Calculated properties

Within PBEsol+D3(BJ), ordered GaAlTe1.5Se1.5 [#1] (remark: doubtful: it includes the strain energy of another functional's geometry) is found to have a ΔH_mix relative to GaAlTe3 (Cc) and GaAlSe3 (Cc) of 19.64 meV per atom.